Within PBEsol on HSE06 geometries, Zr on Hf's site in monoclinic HfO2 (P21/c) (charge -1, spin 1/2, about C1 symmetry, nucleus: Hf with 7 O at 2.06 to 2.25 Å, 3.41 Å from the atom with the most spin) is found to have a spin density integrated over the atom's Voronoi cell of 0.037 electrons.

Within HSE06, a substitutional Ag dopant in silicon-I (charge -1, spin 1, about C3v symmetry, nucleus: Si with 3 Si at 2.32 Å and 1 Ag at 2.41 Å, 2.41 Å from the atom with the most spin) (remark: the ground state is unsure) is found to have a spin density integrated over the atom's Voronoi cell of 0.013 electrons, an integrated s spin density inside the atomic PAW sphere of -0.003 electrons, a local p-channel spin population (PAW-sphere projection) of -0.002 electrons and a d-orbital spin population in the atom's PAW sphere of 0.005 electrons.

Within PBEsol on HSE06 geometries, P incorporated on the Si sublattice next to an O interstitial defect in 4H-silicon carbide (4H polytype, charge 0, spin 1/2, on the hexagonal site of Si, about Cs symmetry, nucleus: Si with 4 C at 1.84 to 1.88 Å, 2.75 Å from the atom with the most spin) (remark: this charge is never the stable one) is found to have a spin density integrated over the atom's Voronoi cell of 0.025 electrons.

Within r2SCAN on HSE06 geometries, C incorporated on the N sublattice next to a N-site vacancy in β-silicon nitride (charge +1, spin 1/2, on the N site with 3 Si at a mean 1.74 Å and the N site with 3 Si at a mean 1.74 Å, about C1 symmetry, nucleus: Si with 3 N at 1.73 to 1.75 Å and 1 C at 1.82 Å, 1.82 Å from the atom with the most spin) (remark: this charge is never the stable one) is found to have a spin density integrated over the atom's Voronoi cell of 0.013 electrons.

Within PBEsol on HSE06 geometries, interstitial O next to interstitial O in α-quartz SiO2 (P3221) (charge 0, spin 1, about C1 symmetry, nucleus: Si with 4 O at 1.60 to 1.62 Å, 2.82 Å from the atom with the most spin) is found to have a spin density integrated over the atom's Voronoi cell of 0.001 electrons.